{"formula": "a single Co adatom on α-cristobalite SiO2(101) with 4.9 NH2 per nm²", "case": "unreacted with the surface", "xc": "rev-vdW-DF2", "remark": "the same calculation in r2SCAN+rVV10 missed its lab check; the surface is metastable, as it has a lower form", "binding energy relative to the free atom (positive = bound) [eV]": 1.84}
{"formula": "amorphous oxide of In and Ga in the atomic ratio 1:5", "case": "O atom (neighbours Ga at 1.86 Å (which has 4 O), Ga at 2.00 Å (5 O), Ga at 2.05 Å (5 O), In at 2.42 Å (6 O); 2.88 Å from the defect) at interstitial H (charge -1; as H on metal; nearest metals Ga at 1.9 Å, In at 1.9 Å, Ga at 3.0 Å, Ga at 3.2 Å and Ga at 3.5 Å)", "xc": "r2SCAN ΔSCF", "remark": "not checked against measurements; a learned potential made the glass; usually not the lowest form at this charge; without the cell's charged background, about 0.2 eV higher per unit of positive charge", "O 1s XPS binding energy shift vs. the mean over O atoms in the defect-free film [eV]": 0.54}